First-principles data

[r2SCAN meta-GGA] CaSnSe2 (space group R-3m): hole conductivity effective mass (directional harmonic mean) = 0.273 m₀, G_Hill = 30.81 GPa, VRH Young's modulus = 77.25 GPa, elastic constant C11 = 88.72 GPa, elastic constant C12 = 27.20 GPa
[HSE06 hybrid DFT] Ac2S2Te (space group P-3m1): volume per atom = 33.2 Å3/atom
[DFT (PBEsol)] Cu₂ZnSnSeSTe₂ (space group Cm): wavenumber of the lowest-lying optical phonon at the Brillouin zone centre (negative if imaginary) = 51.77 cm^-1
[HSE06 hybrid DFT] ZnGa₆SnN₈ (space group P4̄2m): calculated min. direct gap = 2.143 eV
[optPBE-vdW] NbRu₂In (space group I4/mmm): electronic density of states near the Fermi level (within about 0.4 eV) = 0.307 states/eV per atom
[HSE06 hybrid DFT] LaBiO₂Se (space group P2₁/m), under uniaxial strain of -3% in the [001] direction: calculated bandgap = 3.16 eV
[rVV10+SOC] InGa₃PSb₃ (space group P3m1): calculated bandgap = 0.00 eV
[MS0] TaRuNiCu (space group Pmmm), -0.8% biaxial strain in the (001) plane: electronic density of states near the Fermi level (within about 0.2 eV) = 0.229 states/eV per atom, mean Fermi velocity ⟨v_F⟩ = 3.944 10⁵ m/s, energy difference ΔE with respect to the unstrained lattice = 2.503 meV per atom, average in-plane stress (tensile positive) = -3.702 GPa
[DFT (PBEsol)] MgLaCu₂ (space group Fm3̄m), (111) biaxial strain, ε = +2.4%: wavenumber of the lowest-lying optical phonon at the Brillouin zone centre (negative if imaginary) = 51.91 cm^-1
[HSEsol+SOC] RhPd₂In₃ (space group P4/mmm): electronic density of states near the Fermi level (within about 0.2 eV) = 0.261 states/eV per atom
[r2SCAN meta-GGA] KHI₂ (space group I4/mcm), (001) biaxial strain, ε = +1.5%: unit-cell edge length a = 8.165 Å, lattice parameter c = 8.549 Å, mass density = 3.425 g cm⁻³, mean nearest-neighbor separation = 2.367 Å, minimum first-shell coordination distance d_min of K = 3.721 Å, largest K–ligand distance in the first coordination shell = 3.721 Å
[HSE06 hybrid DFT] TiNb2MoN4 (space group P3m1): calculated bandgap = 0.00 eV
[HISS+SOC] SnGe5Si2 (space group Cmm2): volume per atom = 23.1 Å3/atom
[PET-OMAD-S (machine-learned potential)] Hf₃SiO₈ (space group Immm): volume per atom = 11.2 Å3/atom
[r2SCAN meta-GGA] Pt₂AgAu (space group P2/m), (001) biaxial strain, ε = +2%: wavenumber of the lowest-lying optical phonon at the Brillouin zone centre (negative if imaginary) = 70.82 cm^-1
[DFT-LDA] AlSc₃O₆ (space group R3) (remark: doubtful): hole conductivity effective mass (directional harmonic mean) = 1.389 m₀
[EAM (force field)] NiAgCu₂ (space group I4̄m2): bulk modulus K = 112 GPa
[MACE-MPA-0+D3(BJ) (machine-learned potential)] AlScGe2O7 (space group C2): G_Hill = 44.57 GPa, VRH Young's modulus = 122.0 GPa, Poisson's ratio (Voigt–Reuss–Hill average) = 0.369, longitudinal wave velocity of the polycrystalline aggregate = 7.046 km/s, polycrystalline transverse sound velocity = 3.212 km/s, elastic Debye temperature θ_D = 477.5 K
[optPBE-vdW] MgAg₄Zn₂Ga (space group P4/mmm): electronic density of states near the Fermi level (within about 0.2 eV) = 0.286 states/eV per atom
[optB88-vdW] Cs2KRbAu2P2 (space group Pm): formation enthalpy = -0.57 eV/atom
[vdW-DF2] Sn₃PtS₃Se₅ (space group P3m1): formation enthalpy = -0.30 eV/atom
[r2SCAN meta-GGA] ordered In₀.₄Al₀.₆Sb (space group R3m): mass density = 4.823 g cm⁻³, mean nearest-neighbor separation = 2.702 Å, unit-cell edge length a = 4.471 Å, lattice parameter c = 54.84 Å, mean distance between the aluminum site and the 4 closest atoms = 2.703 Å
[r2SCAN meta-GGA] Ta₄GaSi (space group I422): formation enthalpy = -0.45 eV/atom
[DFT-LDA] BaRuFeS6 (space group P-6m2): volume per atom = 21.0 Å3/atom
[r2SCAN meta-GGA] InAl₃SbAs₃ (space group P3m1), (101̄0) biaxial strain, ε = +3%: energy difference ΔE with respect to the unstrained lattice = 18.72 meV per atom, average in-plane stress (tensile positive) = 3.738 GPa
[HSE06 hybrid DFT] Y₂O₂Se (space group I4/mmm): highest zone-center phonon frequency of the computed cell = 635.1 cm^-1
[GW (G0W0@r2SCAN)] In₂GaAl₃As₆ (space group C222): calculated min. direct gap = 1.763 eV
[r2SCAN meta-GGA] ordered MgTe₀.₂₅S₀.₇₅ (space group P4̄3m): calculated bandgap = 2.51 eV
[optB86b-vdW+SOC] Pd₄Ni (space group Fmmm): electronic density of states near the Fermi level (within about 0.4 eV) = 1.556 states/eV per atom, maximum atom-resolved spin moment = 0.845 Bohr magnetons, largest magnitude of the atomic orbital moment μ_L = 0.086 Bohr magnetons
[DFT-LDA] BaPt4Cd (space group F-43m): electronic density of states near the Fermi level (within about 0.2 eV) = 0.707 states/eV per atom
[Stillinger-Weber (force field)] Hg₄CdSe₂Te₃ (space group Imm2), (010) biaxial strain, ε = +1%: wavenumber of the lowest-lying optical phonon at the Brillouin zone centre (negative if imaginary) = 32.11 cm^-1
[DFT (PBEsol)] Nb2CrMn (space group Fm-3m): Poisson's ratio (Voigt–Reuss–Hill average) = 0.335, longitudinal wave velocity of the polycrystalline aggregate = 6.333 km/s, polycrystalline transverse sound velocity = 3.157 km/s, elastic Debye temperature θ_D = 436.7 K